Calculated properties

When CuAl4MnSe8 (#160) is calculated with r²SCAN, the ΔEf is -0.87 eV per atom. We ran HSE06+D3 on Ti2I5Br (Amm2) and found that its atomic volume is 36.4 Å³ per atom.